Simulation summary

amorphous InGaZnO4, O atom (bonded to 2 Ga and 1 Zn; to 2 Ga and 2 Zn without the defect; 2.70 Å from the defect) at an O vacancy holding one H (charge +1; as H on metal; the missing O was bonded to 1 In and 2 Ga; nearest metals Ga at 1.9 Å, Ga at 2.1 Å, In at 2.3 Å, Zn at 2.8 Å and Zn at 3.1 Å)
functional: LAK on r²SCAN geometries
remark: such values missed their lab check; a learned potential made the glass; includes a lasting rearrangement of the glass
¹⁷O quadrupolar coupling constant C_Q: 4.20 MHz

amorphous In-Zn oxide (In:Zn = 1:3), O atom (bonded to 1 In and 3 Zn; 3.08 Å from the defect) at an O vacancy holding one H (charge +1; as H on metal; the missing O was bonded to 2 In and 2 Zn; nearest metals Zn at 1.8 Å, In at 2.2 Å, In at 2.4 Å, Zn at 2.6 Å and Zn at 3.0 Å)
functional: LAK on r²SCAN geometries
remark: such values missed their lab check; a learned potential made the glass
¹⁷O quadrupolar coupling constant C_Q: 2.32 MHz